Computed values

compound & case & theory & remark & initial-state O 1s core-level binding energy shift relative to the O average in the defect-free film [eV] & change in the atom's initial-state O 1s binding energy on introducing the defect [eV] \\
\hline
low-density a-InGaZnO$_{4}$ model with ρ = 5.24 g·cm⁻³ & O atom (bonded to 2 In, 1 Ga and 1 Zn; 3.87 Å from the defect) at interstitial H (charge +1; as a hydroxyl; nearest metals Zn at 2.4 Å, In at 2.5 Å, In at 2.7 Å, In at 2.7 Å and Zn at 3.6 Å) & r²SCAN & not checked against measurements; a learned potential made the glass; without the cell's charged background, about 0.2 eV higher per unit of positive charge; with the core hole its sign may differ & 0.06 & 0.06 \\